crystal & symmetry & system & functional & result \\
\hline
(0 1 0)-oriented Al5 Co2 Rh2 Ru1 surface & No. 8 & 8.2 Å thick film & HSE06 & density of states N(E) averaged over approximately E$_F$ ± 0.2 eV 0.329 states/eV per atom \\
As2 Ga1 Y6 & - & slab cut parallel to the (10$\bar{1}$0) plane, slab thickness of about 14 Å, surface indexed in the ordered cell & SG4 & density of states N(E) averaged over approximately E$_F$ ± 0.2 eV 1.272 states/eV per atom \\
CaRhSn2 & Cmcm & (001) surface, 11.2 Å film & HSE06 & density of states N(E) averaged over approximately E$_F$ ± 0.2 eV 0.371 states/eV per atom \\
(11$\bar{2}$0)-oriented F2 Tl1 V1 surface & No. 166 & 9.8 Å thick film & r²SCAN & density of states N(E) averaged over approximately E$_F$ ± 0.2 eV 0.176 states/eV per atom; spin polarisation near the Fermi level 28.27 %; maximum local spin moment 2.430 μ_B \\